Simulation summary

At the AM05 level, wurtzite InSb (biaxially strained by -1% in the (0001) plane) shows a lowest zone-center optical phonon frequency (negative if imaginary) of 31.24 cm-1.

According to CHGNet 0.3.0 (machine-learned potential), L12 Fe3Pt (space group Pm-3m) (+2% biaxial strain in the (001) plane) has a lowest zone-center optical phonon frequency (negative if imaginary) of -59.79 cm-1.